First-principles data

With LAK, we obtain for tetragonal AgPd₅P (P4/mmm) (geometry optimized at the r²SCAN level) an areal ballistic conductance for transport normal to the (001) plane of 0.577 ×10¹⁵ S/m², an areal ballistic conductance for transport normal to the (100) plane of 0.518 ×10¹⁵ S/m², an areal ballistic conductance for transport normal to the (110) plane of 0.557 ×10¹⁵ S/m², an areal ballistic conductance for transport normal to the (101) plane of 0.545 ×10¹⁵ S/m² and an areal ballistic conductance for transport normal to the (111) plane of 0.554 ×10¹⁵ S/m².
Calculations on the reaction Ga* + 3 F* + 3 Al(CH3)3(g) → Ga vacancy + Ga(CH3)3(g) + 3 AlF(CH3)2(g) at a top Ga atom (originally bonded to 6 F) on GaF₃(01-12) surface at a six-coordinate site (2.01 nm² slab cell) with r²SCAN+rVV10 (remark: this method missed its lab check on which materials etch) yield a ΔE_rxn per atom removed (overall reaction) of 1.19 eV.
Calculations on gaseous GeH3(SiH3) (name: (silyl)germane) with ωB97M-V//ωB97X-D3(BJ) yield an E(cation//cation) − E(cation//neutral) of -0.98 eV.
With RPBE//rev-vdW-DF2, we obtain for the bond scission of adsorbed CH₃CHNCH₃ that gives CH₃CNCH₃* and H* on copper (111) (remark: the reactant is unbound in this method, so this means little) an activation energy from the adsorbed reactant of 1.16 eV.